Calculated properties

Calculations on the reaction SiH2Cl2(g) → SiHCl2* + H* (dissociative adsorption; SiHCl2 goes to the As atom and H to the Si atom) at the two atoms of one dimer (bare Si and bare As) on adsorbate-free Si(001)-(2×1) (A = 2.36 nm² per surface cell) with r2SCAN+rVV10 (remark: this method missed its lab check on barriers) yield an activation barrier (from the adsorbed state) of 0.71 eV, a transition-state energy (relative to the separated reactants) of 0.25 eV, a reverse barrier of 1.50 eV and an overall barrier (largest rise from any state to a later one) of 0.71 eV.

With RPBE//r2SCAN+rVV10, we obtain for the ligand transfer F* + SiHCl(CH3)2 → Cl* + SiHF(CH3)2, which hands Cl to a top Si atom (originally bonded to 3 O and 1 F) on amorphous SiO2 surface with an F coverage of 4.1 nm⁻² (surface area of 1.45 nm² per cell) (remark: r2SCAN+rVV10 missed its lab check on barriers; one patch of a glass that a learned potential made) an activation barrier (from the adsorbed state) of 1.71 eV, a transition-state energy (relative to the separated reactants) of 2.20 eV, a reverse barrier (from the adsorbed products) of 1.13 eV and an overall barrier (largest rise from any state to a later one, desorption included) of 2.20 eV.

Calculations on the reaction C2H7ClNSi* + H* → C2H8ClNSi at a full inhibitor layer of dichlorodimethylsilane (bound by SiMe2Cl2 + H* → SiC2H6Cl* + HCl; 2.6 per nm²) on non-crystalline Si3N4 with 4.3 surface NH2 and 4.3 surface NH per square nanometer (A = 1.16 nm² per cell) with r2SCAN+rVV10 (remark: this method missed its lab check on layers' densities and losses; its edge-sharing tetrahedra may be unusually reactive; one patch of a glass that a learned potential made; the products lie above the transition state; the slab has a lower form) yield an activation barrier of 2.40 eV.

With r2SCAN+rVV10, we obtain for the ligand transfer F* + Zn(C2H5)2 → C2H5* + ZnF(C2H5), which hands C2H5 to a top Hf atom (originally bonded to 5 F and 3 O) on fluorinated monoclinic HfO2(-111), with 18.3 F per nm² (1.31 nm² cell) (remark: this method missed its lab check on barriers; a higher saddle may lie on the way; the starting site has a lower form; the surface is metastable, as it has a lower form) an activation barrier (from the adsorbed state) of 0.17 eV, a transition-state energy (relative to the separated reactants) of -0.40 eV, a reverse barrier (from the adsorbed products) of 0.15 eV and an overall barrier (largest rise from any state to a later one, desorption included) of 1.65 eV.

With RPBE//r2SCAN+rVV10, we obtain for the etch step F2(g) → F (on a further Si and a further Si) + F (on a further Si), with the surface's Si-Si parted (the first reaction of F2 near the Si-Si back bond of (*Si)SiF3; once the site has reacted with 2 F2; Ge in place of one of the site's Si neighbours) on silicon (100)-(2×1) with a single fluorine on each dimer atom (surface area of 1.18 nm² per cell) (remark: r2SCAN+rVV10 missed its lab check on barriers; another bond may react more easily; the saddle may be that of another motion) an activation barrier (from the adsorbed state) of 0.18 eV, a transition-state energy (relative to the separated reactants) of 0.30 eV and an overall barrier (largest rise from any state to a later one) of 0.30 eV.

Calculations on the ligand transfer F* + SiCl4 → Cl* + SiFCl3, which hands Cl to a top Zr atom (originally bonded to 6 F) on (-111)-oriented β-ZrF4 surface (surface area of 1.80 nm² per cell) with ωB97M-V//r2SCAN+rVV10 (remark: r2SCAN+rVV10 missed its lab check on barriers) yield an activation barrier (from the adsorbed state) of 1.03 eV, a transition-state energy (relative to the separated reactants) of 0.47 eV, a reverse barrier (from the adsorbed products) of 1.12 eV and an overall barrier (largest rise from any state to a later one, desorption included) of 1.03 eV.

With r2SCAN+rVV10, we obtain for the reaction SnCl4(g) → SnCl3* + Cl* (dissociative adsorption) at neighbouring atoms of two dimers in one row (bare Ge and bare Ge) on H/Si(001)-(2×1), H-covered everywhere but the reaction site (A = 2.36 nm² per surface cell) (remark: this method missed its lab check on barriers; no saddle was found) an activation barrier (from the start of the path) of 0.00 eV.

Calculations on the reaction SiH2Cl2(g) → SiH2Cl* + Cl* (dissociative adsorption; SiH2Cl goes to the C atom and Cl to the Si atom) at the two atoms of one dimer (bare Si and bare C) on otherwise H-covered Si(001)-2×1 (2.36 nm² cell) with ωB97M-V//r2SCAN+rVV10 with a CCSD(T) cluster correction (remark: r2SCAN+rVV10 missed its lab check on barriers) yield an activation barrier (from the adsorbed state) of 0.19 eV, a transition-state energy (relative to the separated reactants) of -0.29 eV, a reverse barrier of 2.10 eV and an overall barrier (largest rise from any state to a later one) of 0.19 eV.

Calculations on the reaction Si(nBu)(OH)3 → Si(nBu)(OH)2* + OH* (Si(nBu)(OH)3 = butyltrihydroxysilane) on clean Mo(110) (A = 1.12 nm² per cell) with RPBE//r2SCAN+rVV10 (remark: r2SCAN+rVV10 missed its lab check on barriers) yield an activation barrier (from the adsorbed state) of 0.14 eV and a transition-state energy (relative to the separated reactants) of 0.20 eV.

With RPBE//r2SCAN+rVV10, we obtain for the reaction SiMe3* → SiMe2* + Me* (further dissociation; following SiMe3(NMe2) → SiMe3* + NMe2*; the grafted Si is bonded to one Pt of the surface) on bare Pt(111) (1.07 nm² cell) (remark: not checked against measurements; its electronic state is in doubt) an activation barrier (from the start of the path) of 0.72 eV and a reverse barrier of 0.29 eV.

With rev-vdW-DF2//r2SCAN+rVV10, we obtain for the reaction OH* + Hacac → acac* + H2O (Hacac = acetylacetone (enol)) on (0001) surface of wurtzite CoO bearing 5.7 bridging OH groups per square nanometre, representing cobalt native oxide (A = 1.40 nm² per cell) (remark: r2SCAN+rVV10 missed its lab check on barriers; this method nearly closes the oxide's gap) an activation barrier (from the adsorbed state) of 0.17 eV and a transition-state energy (relative to the separated reactants) of -0.42 eV.

Calculations on the reaction MoOCl4 → MoOCl3* + Cl* on clean Ir(111) (A = 1.02 nm² per cell) with RPBE//r2SCAN+rVV10 (remark: r2SCAN+rVV10 missed its lab check on barriers; a lower, reacted state exists; other bonds change too; the adsorbed molecule has a nearly broken bond) yield an activation barrier (from the adsorbed state) of 0.14 eV.

With r2SCAN+rVV10, we obtain for the reaction OH* + Hacac → acac* + H2O (Hacac = acetylacetone (enol)) on O-terminated TiN(111) with 1 ML O on the sites of the next N layer and H on 1/3 of the O atoms (A = 0.93 nm² per cell) (remark: this method missed its lab check on barriers; a higher saddle may lie on the way) an activation barrier (from the adsorbed state) of 2.98 eV and a transition-state energy (relative to the separated reactants) of 1.92 eV.

Calculations on the reaction MoCl5 → MoCl4* + Cl* on hydroxylated m-ZrO2(-111) with 4.5 × 10¹⁴ bridging OH/cm² (A = 1.33 nm² per cell) with rev-vdW-DF2//r2SCAN+rVV10 (remark: r2SCAN+rVV10 missed its lab check on barriers; an unconfirmed saddle; includes a rearrangement of the surface; other bonds change too; the saddle may be that of another motion) yield an activation barrier (from the adsorbed state) of 0.32 eV.

Calculations on the reaction SiH4(g) + H* → SiH3* + H2(g) (exchange with a surface group; the molecule's H atom bonds to the surface group's H atom, and the rest of the molecule stays on the surface) at a surface N atom on GaN(000-1):H (H on 3 of every 4 surface atoms, 1.05 nm² slab cell) with ωB97M-V//r2SCAN+rVV10 (remark: not checked against measurements) yield an activation barrier (from the adsorbed state) of 0.96 eV, a transition-state energy (relative to the separated reactants) of 0.49 eV, a reverse barrier (from the adsorbed products) of 0.92 eV and an overall barrier (largest rise from any state to a later one, desorption included) of 0.96 eV.

Calculations on the reaction AcOH → OAc* + H* (by O-H scission; AcOH = acetic acid) on amorphous MoO3 with 4.1 × 10¹⁴ OH/cm² (model of Mo native oxide) (A = 1.46 nm² per cell) with rev-vdW-DF2//r2SCAN+rVV10 (remark: r2SCAN+rVV10 missed its lab check on barriers; a lower path may exist; one patch of a glass that a learned potential made) yield an activation barrier (from the adsorbed state) of 0.68 eV and a transition-state energy (relative to the separated reactants) of -0.35 eV.

Calculations on the etch step Cl2(g) → Cl (on 1 O) + Cl (on 1 Ti) (Cl2 breaking its Cl-Cl bond) on bare anatase TiO2(101) surface (surface area of 1.16 nm² per cell) with ωB97M-V//r2SCAN+rVV10 (remark: not checked against measurements) yield an activation barrier (from the adsorbed state) of 1.08 eV, a transition-state energy (relative to the separated reactants) of 0.65 eV, a reverse barrier of 0.68 eV and an overall barrier (largest rise from any state to a later one) of 1.08 eV.

With optB88-vdW//r2SCAN+rVV10, we obtain for the reaction O-H* + HfCp(OMe)3 → O-Hf(OMe)3* + CpH (HfCp(OMe)3 = (cyclopentadienyl)trimethoxohafnium) on native copper oxide modeled as Cu2O(100) with 5.6 bridging OH nm⁻² (A = 1.43 nm² per cell) (remark: r2SCAN+rVV10 missed its lab check on barriers) an activation barrier (from the adsorbed state) of 0.80 eV and a transition-state energy (relative to the separated reactants) of -0.43 eV.

With ωB97M-V//r2SCAN+rVV10, we obtain for the reaction OH* + MeSO3H → O3SMe* + H2O (surface group's replacement) on hydroxylated MgO(111) with 13.1 bridging OH per nm² (A = 0.91 nm² per surface cell) (remark: not checked against measurements; a higher saddle may lie on the way; a lower path may exist; the saddle covers only a later part of the step; the saddle may be that of another motion) an activation barrier (from the start of the path) of 0.98 eV, a transition-state energy (relative to the separated reactants) of -0.64 eV and a reverse barrier (from an intermediate) of 1.13 eV.

Calculations on the reaction iPrOH → C3H7O* + H* (by C-H scission; iPrOH = isopropanol) on clean Ru(0001) (A = 1.01 nm² per cell) with RPBE//r2SCAN+rVV10 (remark: r2SCAN+rVV10 missed its lab check on barriers) yield an activation barrier (from the adsorbed state) of 0.89 eV and a transition-state energy (relative to the separated reactants) of 0.92 eV.

Calculations on the reaction HexSH → SH* + C6H13* (HexSH = hexanethiol) on clean Cu(111) (A = 0.88 nm² per cell) with rev-vdW-DF2//r2SCAN+rVV10 (remark: r2SCAN+rVV10 missed its lab check on barriers; crowded by its periodic images) yield an activation barrier (from the adsorbed state) of 1.06 eV and a transition-state energy (relative to the separated reactants) of -0.03 eV.

With ωB97M-V//r2SCAN+rVV10, we obtain for the ligand transfer F* + AlCl(CH3)2 → CH3* + AlFCl(CH3), which hands CH3 to a top Al atom (originally bonded to 5 F) on 5-coordinate surface site on α-AlF3(01-12) (surface area of 1.92 nm² per cell) (remark: r2SCAN+rVV10 missed its lab check on barriers; a higher saddle may lie on the way; the saddle may be that of another motion) an activation barrier (from the adsorbed state) of 0.71 eV, a transition-state energy (relative to the separated reactants) of -1.43 eV, a reverse barrier (from the adsorbed products) of 0.52 eV and an overall barrier (largest rise from any state to a later one, desorption included) of 2.98 eV.

Calculations on the reaction CH3* + H* → CH4(g) (recombinative desorption) at two bonded surface atoms (Ge-CH3 and Sn-H) on otherwise H-covered Ge(110) (1.36 nm² cell) with r2SCAN+rVV10 (remark: this method missed its lab check on barriers; a higher saddle may lie on the way; the surface rearranged as it relaxed) yield an activation barrier of 2.13 eV and a reverse barrier (from the adsorbed products) of 1.72 eV.

With r2SCAN+rVV10, we obtain for the reaction C2H5S2* + H* → ethanedithiol at a full inhibitor layer of 1,2-ethanedithiol (bound by ethanedithiol + OH* → C2H5S2* + H2O; 2.7 per nm²) on a-Al2O3 slab with 7.2 surface OH per nm² (A = 1.11 nm² per cell) (remark: this method missed its lab check on layers' densities and losses; one patch of a glass that a learned potential made; the reference surface relaxed to a lower form; the slab has a lower form) an activation barrier of 0.33 eV, a reaction energy (to the adsorbed products) of 0.07 eV, a reaction energy (to the separated products) of 1.18 eV and a desorption energy of the gaseous product of 1.11 eV.